Computed values

[r2SCAN+rVV10] MgAl2O4 with an amorphous structure, one triplet O2 molecule, at one cell's bottleneck, centred 1.03 Å from the nearest atom of the undisturbed glass, closest contact O to Al 1.90 Å, at the transition state (remark: a learned potential made the glass; bonds of the glass change; the search can miss sites where the gas takes an electron or reacts; for the intact gas, which may also react with the glass; the gas reacts beyond the saddle; the barrier is only a lower bound for its path; the gas is partly an ion, which semilocal DFT favours; some of the gas's spin passes to the glass; a lower path may be missing): harmonic wavenumber of the guest with the glass held still (highest mode) = 1110 cm-1, harmonic wavenumber of the guest with the glass held still (2nd highest mode) = 470 cm-1, harmonic wavenumber of the guest with the glass held still (3rd highest mode) = 400 cm-1, harmonic wavenumber of the guest with the glass held still (4th highest mode) = 290 cm-1, harmonic wavenumber of the guest with the glass held still (5th highest mode) = 230 cm-1
[r2SCAN+rVV10] GeS2 with an amorphous structure, one H2O molecule, at one cell's lowest site, centred 1.95 Å from the nearest atom of the undisturbed glass, closest contact O to Ge 1.94 Å, at rest (remark: a learned potential made the glass; bonds of the glass change): harmonic wavenumber of the guest with the glass held still (highest mode) = 2910 cm-1, harmonic wavenumber of the guest with the glass held still (2nd highest mode) = 2750 cm-1, harmonic wavenumber of the guest with the glass held still (3rd highest mode) = 1480 cm-1, harmonic wavenumber of the guest with the glass held still (4th highest mode) = 980 cm-1, harmonic wavenumber of the guest with the glass held still (5th highest mode) = 880 cm-1, harmonic wavenumber of the guest with the glass held still (6th highest mode) = 610 cm-1
[r2SCAN+rVV10] amorphous As2Se3, one CH4 molecule, at one cell's bottleneck, centred 2.14 Å from the nearest atom of the undisturbed glass, closest contact H to As 2.55 Å, at the transition state (remark: a learned potential made the glass; one of the path's saddles is unconfirmed, so the barrier may be too low; a lower path may be missing): harmonic wavenumber of the guest with the glass held still (highest mode) = 3150 cm-1, harmonic wavenumber of the guest with the glass held still (2nd highest mode) = 3140 cm-1, harmonic wavenumber of the guest with the glass held still (3rd highest mode) = 3110 cm-1, harmonic wavenumber of the guest with the glass held still (4th highest mode) = 2990 cm-1, harmonic wavenumber of the guest with the glass held still (5th highest mode) = 1520 cm-1, harmonic wavenumber of the guest with the glass held still (6th highest mode) = 1510 cm-1